Hf$_3$Zr$_4$Sn [Pmm2], neutral hafnium monovacancy (site 3 of 3), 32-atom simulation cell
functional: GGA-PBE
mean outward displacement of first-shell atoms from the defect site: -0.015 Å
displacement d$_{max}$ of the most displaced host atom: 0.103 Å

CdZn5S5Se [P3m1], neutral S vacancy (site 5 of 5), 36-atom cell
functional: GGA-PBE
mean outward displacement of first-shell atoms from the defect site: -0.277 Å
displacement d$_{max}$ of the most displaced host atom: 0.514 Å

Ga$_4$Al$_3$As$_7$ [Cm], neutral gallium monovacancy (site 4 of 4), 42-atom simulation cell
functional: GGA-PBEsol
mean outward displacement of first-shell atoms from the defect site: -0.257 Å
displacement d$_{max}$ of the most displaced host atom: 0.300 Å

CuAlCr$_4$S$_8$ [F$\bar{4}$3m], neutral sulfur monovacancy (next to 3 Cr and 1 Cu), 28-atom simulation cell
functional: GGA-PBE
mean outward displacement of first-shell atoms from the defect site: 0.205 Å
displacement d$_{max}$ of the most displaced host atom: 0.519 Å

PZT 50/50 [Pmm2], neutral oxygen monovacancy (next to 2 Zr), 30-atom simulation cell
functional: GGA-PBEsol
mean outward displacement of first-shell atoms from the defect site: 0.024 Å
displacement d$_{max}$ of the most displaced host atom: 0.156 Å

Mg4AlSb [R-3m], neutral Mg vacancy (10-fold site), 24-atom cell
functional: GGA-PBEsol
mean outward displacement of first-shell atoms from the defect site: -0.043 Å
displacement d$_{max}$ of the most displaced host atom: 0.110 Å

Ti$_2$CN [Amm2], neutral nitrogen monovacancy (site 2 of 3), 24-atom simulation cell
functional: GGA-PBEsol
mean outward displacement of first-shell atoms from the defect site: 0.082 Å
displacement d$_{max}$ of the most displaced host atom: 0.093 Å

NbRu$_2$Ir [P4/mmm], neutral iridium monovacancy, 32-atom simulation cell
functional: GGA-PBEsol
mean outward displacement of first-shell atoms from the defect site: -0.021 Å
displacement d$_{max}$ of the most displaced host atom: 0.042 Å